Na2ThF6 (P321), element: Th
functional: r2SCAN with spin-orbit coupling
principal component of the electric field gradient at the thorium nucleus: -2.77 10²¹ V/m²
EFG asymmetry parameter η at Th: 0.00
²²⁹Th quadrupolar coupling C_Q: 208.6 MHz
frequency of ²²⁹Th's highest NQR line: 62.6 MHz